Computed values

| crystal | space group | system | theory | remark | result |
|---|---|---|---|---|---|
| Hf-Zr-Ga-Bi compound HfZr₅GaBi₂ | Amm2 | - | DFT (PBEsol) | - | DOS near E_F (about ±0.4 eV) 0.470 states/eV per atom; Hill-averaged shear modulus G_H 55.82 GPa; Hill-averaged Young's modulus 143.9 GPa; maximum zone-centre vibrational frequency of the computational cell 270.6 cm^-1; formation energy referenced to the P6̄2m phases of Hf₆GaBi₂ and Zr₆GaBi₂ -14.38 meV/atom; isotropic Poisson ratio (VRH) 0.288 |
| Ca-Cd-Ag compound Ca₂CdAg | P4/mmm | - | DFT (PBEsol) | - | DOS near E_F (about ±0.4 eV) 0.706 states/eV per atom; formation energy referenced to the Pm3̄m phases of CaAg and CaCd 17.69 meV/atom |
| ZrSnTe4 | Imma | neutral Te vacancy (next to 2 Sn and 1 Zr), 24-atom cell | DFT (r2SCAN) | - | DOS near E_F (about ±0.4 eV) 0.353 states/eV per atom |
| Rh7Ga | Fm-3m | Cd substituting for Ga, 1 in 4 | DFT (r2SCAN) | - | DOS near E_F (about ±0.4 eV) 1.002 states/eV per atom |
| CaYO4 | Cm | P substituting for O (site 2 of 4), 6.25% P | DFT (r2SCAN) | - | DOS near E_F (about ±0.4 eV) 0.486 states/eV per atom |
| tin tungsten molybdenum sulfide SnW₂MoS₈ | Pmm2 | point defect P_S (next to 1 Mo and 2 W), substitution level 1/16 | DFT (r2SCAN) | - | DOS near E_F (about ±0.4 eV) 0.268 states/eV per atom |
| strontium germanide Sr₅Ge₃ | I4/mcm | point defect La_Sr (4-fold site), 10% La doping | hybrid DFT (HSE06) | doubtful: the average over energy may be far from the value at the Fermi level itself, and can even change the other way | DOS near E_F (about ±0.4 eV) 0.263 states/eV per atom |
| Au-Cu-Sn compound Au₄CuSn₃ | P6̄m2 | neutral point defect Cu_Sn (site 1 of 2), 32 atoms per supercell | DFT (PBEsol) | - | DOS near E_F (about ±0.4 eV) 0.404 states/eV per atom |
| Co₇Ge₂Si₂ | P3m1 | neutral point defect Vac_Si (8-fold site), 33 atoms per supercell | DFT (r2SCAN) | - | DOS near E_F (about ±0.4 eV) 0.795 states/eV per atom; spin polarization near the Fermi level -39.38 %; total magnetization of the cell 19.93 μB; maximum local spin moment 2.088 μB |
| Sr2Rh2Ga3 | C2/m | Ni substituting for Rh, 1 in 8 | r²SCAN+rVV10 | doubtful: the cells may differ in a second way, such as a distortion that only some of them made, so their differences needn't come from the stated change | DOS near E_F (about ±0.4 eV) 0.405 states/eV per atom |
| CdSiAs₂ | P4̄m2 | point defect B_Si, substitution level 1/8 | DFT (PBEsol) | - | DOS near E_F (about ±0.4 eV) 0.248 states/eV per atom |
| barium gold tin arsenide Ba₂Au₃Sn₄As | P4̄m2 | neutral point defect Auᵢ, 30 atoms per supercell | hybrid DFT (HSE06) | - | DOS near E_F (about ±0.4 eV) 0.301 states/eV per atom |